Calculated properties

A neutral vacant magnesium site in tetragonal BaMg<sub>2</sub>InGa in I4mm (25 atoms/cell) was studied in PBEsol, where its electronic density of states near the Fermi level (within about 0.4 eV) equals 0.600 states/eV per atom.

Gold substituting for nickel in hexagonal Mg<sub>2</sub>Sc<sub>3</sub>Ni<sub>3</sub> in P6<sub>3</sub>/mcm (site fraction 1/12) was studied in PBEsol, where its electronic density of states near the Fermi level (within about 0.4 eV) equals 0.802 states/eV per atom.

Within r²SCAN+SOC, tetragonal PbOsO<sub>3</sub> in I4<sub>1</sub>/amd is found to have an electronic density of states near the Fermi level (within about 0.4 eV) of 0.530 states/eV per atom.

Bismuth substituting for sulfur in 1T-NbS<sub>2</sub> (site fraction 1/18) was studied in HSE06+D3(BJ), where its electronic density of states near the Fermi level (within about 0.4 eV) equals 0.357 states/eV per atom.

Within HSEsol, a neutral vacant fluorine site (2-fold site) in monoclinic PdHF<sub>6</sub> in C2/m (32 atoms/cell) is found to have an electronic density of states near the Fermi level (within about 0.4 eV) of 0.257 states/eV per atom.

orthorhombic Sc<sub>3</sub>P in Pnma was studied in r²SCAN+D3(BJ)-ATM, where its electronic density of states near the Fermi level (within about 0.4 eV) equals 0.892 states/eV per atom.

Within vdW-DF-C09, Nb<sub>2</sub>AlC MAX phase in P6<sub>3</sub>/mmc is found to have an electronic density of states near the Fermi level (within about 0.4 eV) of 0.376 states/eV per atom.

Within HSEsol, antimony substituting for phosphorus (8-fold site) in tetragonal La<sub>2</sub>ScRh<sub>4</sub>P<sub>3</sub> in P-4m2 (site fraction 1/12) is found to have an electronic density of states near the Fermi level (within about 0.4 eV) of 0.386 states/eV per atom.

monoclinic Au<sub>7</sub>Ag<sub>5</sub> in C2/m was studied in TM (remark: doubtful), where its electronic density of states near the Fermi level (within about 0.4 eV) equals 0.256 states/eV per atom.

A neutral ruthenium-on-nickel antisite defect in tetragonal BaNiRuGe<sub>2</sub> in I-4m2 (25 atoms/cell) was studied in HISS, where its electronic density of states near the Fermi level (within about 0.4 eV) equals 0.280 states/eV per atom.

Within PBEsol, tetragonal UNiAs<sub>2</sub> in P4/nmm is found to have an electronic density of states near the Fermi level (within about 0.4 eV) of 1.513 states/eV per atom and a largest atomic spin magnetic moment of 1.459 μ_B.

Niobium substituting for titanium in trigonal TiMoSi<sub>3</sub>C<sub>5</sub> in P3m1 (site fraction 1/4) was studied in SG4, where its electronic density of states near the Fermi level (within about 0.4 eV) equals 0.360 states/eV per atom.

A neutral scandium-on-aluminum antisite defect in hexagonal ScPt<sub>3</sub>Al<sub>2</sub> in P6<sub>3</sub>/mmc (48 atoms/cell) was studied in PBEsol, where its electronic density of states near the Fermi level (within about 0.4 eV) equals 0.295 states/eV per atom.

monoclinic ordered Ta<sub>0.375</sub>Nb<sub>0.625</sub>As<sub>0.375</sub>P<sub>0.625</sub> in Cm was studied in r²SCAN+SOC, where its electronic density of states near the Fermi level (within about 0.4 eV) equals 0.201 states/eV per atom.

orthorhombic La<sub>2</sub>Rh<sub>4</sub>NiAs<sub>3</sub> in C222 was studied in rVV10, where its electronic density of states near the Fermi level (within about 0.4 eV) equals 0.814 states/eV per atom, its degree of spin polarisation around E<sub>F</sub> equals -6.22 % and its largest atomic spin magnetic moment equals 0.309 μ_B.

Li substituting for Cu (site 1 of 3) in CoCu5Sn6 in R-3 (1 in 20) was studied in r2SCAN, where its electronic density of states near the Fermi level (within about 0.4 eV) equals 0.435 states/eV per atom.